Q: What does hybrid DFT (HSE06) give for a defect pair of fluorine replacing oxygen and carbon replacing oxygen in ferroelectric orthorhombic HfO₂ (charge +2, spin 1/2, on the O site with 3 Hf at a mean 2.10 Å and the O site with 3 Hf at a mean 2.10 Å, about C1 symmetry, nucleus: Hf with 6 O at 2.09 to 2.30 Å and 1 C at 2.23 Å, 2.23 Å from the atom with the most spin) (remark: the electron may be partly the host's own)?
A: The spin density integrated over the atom's Voronoi cell is 0.043 electrons, the Ns↑ − Ns↓ in the atom's PAW sphere is 0.001 electrons, the site-projected net spin of p character (PAW sphere) is 0.003 electrons and the d-projected spin magnetization within the atom's PAW sphere is 0.032 electrons.